{"formula": "Ba4Sn3O10", "sg": "Cmce", "case": "(010) surface, ending in O over Ba and Sn, from the bulk band edges", "xc": "HSE06", "electron affinity χ [eV]": 0.7}
{"formula": "marcasite ferrous disulfide", "sg": "Pnnm", "case": "oxygen-for-sulfur substitution", "xc": "r²SCAN with HSE06 band edges", "number of unpaired spins in charge state +1": 1, "number of unpaired spins in charge state 0": 0.00, "number of unpaired spins in charge state -1": 1, "number of unpaired spins in charge state -2": 0.00}
{"formula": "gallium orthoniobate (100)", "sg": "C2/m", "case": "top layer O, then Nb, from the bulk band edges", "xc": "HSE06", "electron affinity χ [eV]": 5.9}
{"formula": "yttrium metaborate", "sg": "Ibam", "case": "yttrium vacancy, in the growth limit that most favours this defect", "xc": "r²SCAN with HSE06 band edges", "defect formation energy at the valence band maximum (q = +2) [eV]": 5.46, "defect formation energy at the valence band maximum (q = +1) [eV]": 5.18, "defect formation energy at the valence band maximum (q = 0) [eV]": 7.15, "defect formation energy at the valence band maximum (q = -1) [eV]": 8.83, "defect formation energy at the valence band maximum (q = -2) [eV]": 9.78, "defect formation energy at the valence band maximum (q = -3) [eV]": 12.62}
{"formula": "B33 ZrPt (010)", "case": "top layer Zr, then Pt", "xc": "r²SCAN", "E_vac − E_F [eV]": 3.8}
{"formula": "Te3SeO8 (001)", "sg": "P-1", "case": "top layer O, then Se, from the bulk band edges", "xc": "HSE06", "ionization potential [eV]": 6.8}
{"formula": "indium gallium zinc oxide", "sg": "P2/m", "case": "gallium vacancy, compositionally ordered alloy", "xc": "HSE06", "remark": "v_Ga can rearrange into a lower defect", "metastable double acceptor level (−/2−) above E_v [eV]": 1.47, "metastable double acceptor level (−/2−) below E_c [eV]": 1.51, "metastable triple acceptor level (2−/3−) above E_v [eV]": 1.61, "metastable triple acceptor level (2−/3−) below E_c [eV]": 1.37}
{"formula": "BN", "sg": "F-43m", "case": "Si on B's site", "xc": "r²SCAN", "transition level (+/−) above E_v [eV]": 5.10}
{"formula": "stannite Cu2ZnGeS4", "sg": "I-42m", "xc": "r²SCAN", "distance to the convex hull [meV atom⁻¹]": 0.0, "cohesive energy per atom [eV atom⁻¹]": 3.68, "density [g cm⁻³]": 4.41, "lab value": "density 4.354 g/cm³ (stannite, 300 K, X-ray)"}
{"formula": "Sr3Se2S", "sg": "Immm", "case": "(001) surface, ending in Se over Sr, from the bulk band edges", "xc": "HSE06", "ionization potential [eV]": 5.4}
{"formula": "Pb7SnTe8", "sg": "Fm-3m", "case": "neutral tin vacancy, Sn-rich", "xc": "r²SCAN+rVV10", "formation energy before geometry optimization [eV]": 1.17, "change in net magnetisation [μ_B]": 0.0}
{"formula": "1:2 ordered perovskite barium magnesium niobium oxide", "case": "barium vacancy, Wyckoff position 2d (1/3, 2/3, 0.33), most favorable growth conditions for the defect", "xc": "r²SCAN with HSE06 band edges", "formation energy with the Fermi level at midgap [eV]": 0.79}
{"formula": "cadmium monosulfide", "sg": "P6_3mc", "case": "chlorine-for-sulfur substitution, 2a (0, 0, 0.13), allowed μ_i giving the lowest defect ΔH_f", "xc": "r²SCAN+rVV10 with HSE06 band edges", "defect formation energy at the valence band maximum (q = +1) [eV]": -1.26, "defect formation energy at the valence band maximum (q = 0) [eV]": 0.88}
{"formula": "calcium-ferrite-type CaCo2O4", "xc": "r²SCAN", "distance to the convex hull [meV atom⁻¹]": 34, "cohesive energy per atom [eV atom⁻¹]": 5.18, "density [g cm⁻³]": 5.66}
{"formula": "Ni5Zn2Al", "sg": "I4/mmm", "case": "(101) surface, ending in Ni over Ni and Ni and, on the other side, ending in Zn over Ni and Al", "xc": "r²SCAN", "averaged surface energy E_surf [J m-2]": 2.28, "average of the principal surface stresses (mean of both faces, tension positive) [N/m]": 1.5}
{"formula": "Ca2SiSe4 (110)", "sg": "Pnma", "case": "top layer Se, then Se, from the bulk band edges", "xc": "HSE06", "electron affinity χ [eV]": 3.4}
{"formula": "Ca2ZrSi4O12 (001)", "sg": "P2_1/m", "case": "top layer 2 O, then 2 Zr, from the bulk band edges", "xc": "HSE06", "electron affinity χ [eV]": 1.7}
{"formula": "zinc-blende GaAs", "sg": "F-43m", "case": "Be on Ga's site next to a vacancy of Ga", "xc": "HSE06", "remark": "Be_Ga–v_Ga(0) can rearrange into a lower defect; the host may rearrange around Be_Ga–v_Ga(0); Be_Ga–v_Ga can rearrange into a lower defect", "acceptor level (0/−) above E_v [eV]": 0.29, "acceptor level (0/−) below E_c [eV]": 1.06}
{"formula": "Li2ZnSnSe4", "sg": "Pc", "case": "copper-for-zinc substitution, in the growth limit that most favours this defect", "xc": "r²SCAN with HSE06 band edges", "formation energy with the Fermi level at midgap [eV]": 0.28}
{"formula": "BaCu2Ge2O7 (100)", "sg": "Pnma", "case": "top layer O, then BaGe2, 2 O and 4 O", "xc": "r²SCAN", "vertical relaxation of surface oxygen (negative towards the centre of the slab) [Å]": -0.18}
{"formula": "Sr2TbAlSe5", "sg": "Cmc21", "case": "Co on Al's site, in the growth that favours it most", "xc": "r²SCAN+rVV10 with HSE06 band edges", "formation energy with the Fermi level at midgap [eV]": 0.28}
{"formula": "Y4Pd3Ge (011)", "sg": "Pmm2", "case": "top layer Pd, then Pd, Y, Y and Ge and, on the other side, top layer Y, then Y, Pd and Ge", "xc": "r²SCAN", "averaged surface energy E_surf [J m-2]": 1.51, "average of the principal surface stresses (mean of both faces, tension positive) [N/m]": 0.8}
{"formula": "VO2(M1)", "sg": "P21/c", "case": "(11-1) surface, ending in O over V2O2", "xc": "r²SCAN", "direction-averaged surface stress (tensile positive) [N/m]": 2.1}
{"formula": "InAsS4", "sg": "I-4", "case": "arsenic vacancy, in the growth limit that most favours this defect", "xc": "r²SCAN+rVV10 with HSE06 band edges", "remark": "further charges may be stable", "defect formation energy at the valence band maximum (q = +2) [eV]": 0.13, "defect formation energy at the valence band maximum (q = +1) [eV]": 0.06, "defect formation energy at the valence band maximum (q = 0) [eV]": 1.74, "defect formation energy at the valence band maximum (q = -1) [eV]": 3.15, "defect formation energy at the valence band maximum (q = -2) [eV]": 5.85, "defect formation energy at the valence band maximum (q = -3) [eV]": 8.07}